Computed values

Ga4Te2SeS (P3m1, trigonal); PBE+D3(BJ); C33: 33.84 GPa; C44: 9.97 GPa; VRH Poisson's ratio: 0.255